- gallium scandium oxide GaScO3 [R-3, #148]: DFT (PBEsol) atomic volume 11 Å³/atom